DFT results

| Compound | Case | Theory | Remark | Result |
|---|---|---|---|---|
| solution-phase reaction Br2 + Zn(OH)(SeH)(H2O)2 → ZnBr(OH)(H2O)2 + SeHBr (solvent: water) | non-ionized species at 1 mol·L⁻¹ in pure water, solvent not modeled explicitly | ωB97M-V/C-PCM//B3LYP-D4 | checked against only a few measurements | Gibbs energy of reaction at 25 °C -115.6 kJ/mol |
| solution-phase reaction H2O + SiF(OH)2(GeH3) → SiF(OH)3 + GeH4 (solvent: water) | non-ionized species at 1 mol·L⁻¹ in pure water, solvent not modeled explicitly | PBE0-D3(BJ)/SMD//B3LYP-D4 | checked against only a few measurements | Gibbs energy of reaction at 25 °C -95.3 kJ/mol |
| aqueous reaction H2O2 + H16Ge10O2 (SMILES [OH][Ge]1([OH])[GeH]2[GeH2][GeH]3[GeH2][GeH]([GeH2]2)[GeH2][GeH]1[GeH2]3) → H2O + H16Ge10O3 (SMILES [OH][Ge]1([OH])[O][GeH]2[GeH2][GeH]3[GeH2][GeH]([GeH2]2)[GeH2][GeH]1[GeH2]3) | non-ionized species at 1 mol·L⁻¹ in pure water, solvent not modeled explicitly | r2SCAN-D4/SMD//B3LYP-D4 | checked against only a few measurements | Gibbs energy of reaction at 25 °C -358.6 kJ/mol |
| solution-phase reaction H2O2 + Ge(OH)3(NHGeH3) → Ge(OH)3(OOH) + GeH3(NH2) (solvent: water) | non-ionized species at 1 mol·L⁻¹ in pure water, solvent not modeled explicitly | ωB97M-V/C-PCM//B3LYP-D4 | checked against only a few measurements | Gibbs energy of reaction at 25 °C 3.4 kJ/mol |
| the aqueous reaction HF + GeF(OH)2(GeH3) → GeH4 + GeF2(OH)2 | undissociated molecules at 1 mol/L in pure water, no explicit solvent | ωB97M-V/SMD//B3LYP-D4 | checked against only a few measurements; the continuum hydrates HF too weakly | Gibbs energy of reaction at 25 °C -14.1 kJ/mol; electronic energy of reaction -3.9 kJ/mol |
| aqueous reaction NH2OH + H14Si9 (SMILES [SiH2]1[SiH]2[SiH2][SiH]3[SiH2][SiH]1[SiH2][SiH]3[SiH2]2) → H15NOSi9 (SMILES NO[Si]12[SiH2][SiH]3[SiH2][SiH]([SiH2][SiH]1[SiH2]3)[SiH2]2) + H2 | non-ionized species at 1 mol·L⁻¹ in pure water, solvent not modeled explicitly | ωB97M-V/SMD//B3LYP-D4 | checked against only a few measurements | Gibbs energy of reaction at 25 °C -30.7 kJ/mol; electronic energy of reaction -29.7 kJ/mol |
| the aqueous reaction HF + Ga(OH)2(NHGaCl2(H2O))(H2O) → Ga(OH)2(NH2)(H2O) + GaFCl2(H2O) | undissociated molecules at 1 mol/L in pure water, no explicit solvent | PBE0-D3(BJ)/SMD//B3LYP-D4 | checked against only a few measurements; the continuum hydrates HF too weakly | Gibbs energy of reaction at 25 °C -27.5 kJ/mol |
| the aqueous reaction HF + AlCl2(AsH2)(H2O) → AsH3 + AlFCl2(H2O) | undissociated molecules at 1 mol/L in pure water, no explicit solvent | ωB97M-V/C-PCM//B3LYP-D4 | checked against only a few measurements | Gibbs energy of reaction at 25 °C -131.0 kJ/mol |